HSE06 on r²SCAN geometries run on amorphous gallium zinc oxide with an atomic Ga:Zn ratio of 1:2, O atom (bonded to 1 Ga and 3 Zn; 2.86 Å from the defect) at an O vacancy holding two H (charge 0; as two H on metals; the missing O was bonded to 1 Ga and 3 Zn; nearest metals Ga at 1.8 Å, Zn at 2.1 Å, Zn at 2.2 Å, Zn at 3.1 Å and Zn at 3.2 Å) (remark: such values missed their lab check; a learned potential made the glass; includes a lasting rearrangement of the glass) finished: ¹⁷O QCC (C_Q) = -3.04 MHz
LAK on r²SCAN geometries run on amorphous In-Ga-Zn oxide (In:Ga:Zn = 2:1:2), O atom (bonded to 1 In, 1 Ga and 2 Zn at 1.88 to 2.23 Å), defect-free, quenched sample 5 (remark: such values missed their lab check; a learned potential made the glass) finished: ¹⁷O QCC (C_Q) = -2.22 MHz
r²SCAN with semicore states run on amorphous In-Zn oxide (In:Zn = 1:1), O atom (bonded to 1 In and 3 Zn at 1.93 to 2.29 Å), defect-free, quenched sample 5 (remark: such values missed their lab check; a learned potential made the glass) finished: ¹⁷O QCC (C_Q) = -2.65 MHz
LAK on r²SCAN geometries run on amorphous mixed oxide of indium, gallium and zinc in the atomic proportions 10:1:1, O atom (bonded to 3 In and 1 Zn; 3.08 Å from the defect) at an O vacancy (charge +2; the missing O was bonded to 3 In and 1 Zn; nearest metals In at 2.0 Å, Zn at 2.2 Å, In at 2.2 Å, In at 2.9 Å and Zn at 3.1 Å) (remark: such values missed their lab check; a learned potential made the glass; includes a lasting rearrangement of the glass) finished: ¹⁷O QCC (C_Q) = 1.24 MHz
r²SCAN with semicore states run on non-crystalline In₂O₃, O atom (bonded to 4 In at 2.14 to 2.29 Å) (the higher in coupling of 2 such), defect-free, quenched sample 5 (remark: such values missed their lab check; a learned potential made the glass) finished: ¹⁷O QCC (C_Q) = 2.07 MHz
r2SCAN run on amorphous mixed oxide of indium, gallium and zinc in the atomic proportions 3:1:2, O atom (neighbours Ga at 1.86 Å (which has 4 O), Ga at 1.89 Å (4 O), Ga at 1.98 Å (3 O); 3.29 Å from the defect) at an O vacancy (charge 0; the missing O was bonded to 2 In, 1 Ga and 1 Zn; nearest metals In at 1.7 Å, Ga at 1.8 Å, In at 2.7 Å, Zn at 2.7 Å and Ga at 3.6 Å) (remark: such values missed their lab check; a learned potential made the glass) finished: ¹⁷O QCC (C_Q) = 4.72 MHz, η (EFG) = 0.47
HSE06 on r²SCAN geometries run on amorphous gallium zinc oxide with an atomic Ga:Zn ratio of 1:1, O atom (bonded to 1 Ga and 2 Zn; 3.56 Å from the defect) (the lower in coupling of 2 such) at an O vacancy holding one H (charge +1; as H on metal; the missing O was bonded to 2 Ga and 1 Zn; nearest metals Ga at 1.8 Å, Zn at 2.0 Å, Ga at 2.8 Å, Ga at 3.5 Å and Ga at 3.6 Å) (remark: such values missed their lab check; a learned potential made the glass) finished: ¹⁷O QCC (C_Q) = 3.91 MHz
LAK on r²SCAN geometries run on amorphous In-Ga-Zn oxide (In:Ga:Zn = 1:3:6), O atom (bonded to 2 Ga and 1 Zn; 3.08 Å from the defect) (the higher in coupling of 2 such) at an O vacancy (charge +2; the missing O was bonded to 1 Ga and 3 Zn; nearest metals Ga at 2.0 Å, Zn at 2.1 Å, Zn at 2.7 Å, Zn at 2.8 Å and Ga at 3.4 Å) (remark: such values missed their lab check; a learned potential made the glass) finished: ¹⁷O QCC (C_Q) = 5.27 MHz
r2SCAN run on amorphous In-Ga oxide (In:Ga = 1:1), O atom (bonded to 2 In and 1 Ga; 2.65 Å from the defect) at an O vacancy holding one H (charge +1; as H on metal; the missing O was bonded to 2 In and 2 Ga; nearest metals Ga at 1.6 Å, In at 2.2 Å, In at 2.3 Å, Ga at 2.6 Å and Ga at 3.6 Å) (remark: such values missed their lab check; a learned potential made the glass) finished: ¹⁷O QCC (C_Q) = 3.85 MHz, η (EFG) = 0.69
HSE06 on r²SCAN geometries run on amorphous In-Ga-Zn oxide (In:Ga:Zn = 1:3:2), O atom (bonded to 1 In, 1 Ga and 1 Zn; 3.42 Å from the defect) at an O vacancy with one H 3.8 Å away (charge -1; as H on metal; the missing O was bonded to 3 Ga; the metals nearest to the vacant site are Ga at 1.4 Å, In at 2.1 Å, Zn at 2.4 Å, Ga at 3.3 Å and Ga at 3.4 Å) (remark: such values missed their lab check; a learned potential made the glass; metals trap two of the electrons, and in HSE06 such forms are almost never as stable as charge +1) finished: ¹⁷O QCC (C_Q) = 4.36 MHz
LAK on r²SCAN geometries run on non-crystalline Ga₂O₃, O atom (bonded to 3 Ga; 2.44 Å from the defect) at an O vacancy holding one H (charge -1; as H on metal; the missing O was bonded to 3 Ga; nearest metals Ga at 1.9 Å, Ga at 2.0 Å, Ga at 2.2 Å, Ga at 3.0 Å and Ga at 3.2 Å) (remark: such values missed their lab check; a learned potential made the glass; metals trap two of the electrons) finished: ¹⁷O QCC (C_Q) = 4.12 MHz
r2SCAN run on amorphous mixed oxide of indium, gallium and zinc in the atomic proportions 1:1:2, O atom (bonded to 1 In and 2 Zn; 3.39 Å from the defect) at an O vacancy (charge 0; the missing O was bonded to 1 In and 2 Zn; nearest metals Zn at 1.6 Å, Zn at 1.6 Å, In at 2.1 Å, Zn at 2.8 Å and In at 3.0 Å) (remark: such values missed their lab check; a learned potential made the glass) finished: ¹⁷O QCC (C_Q) = 4.90 MHz, η (EFG) = 0.46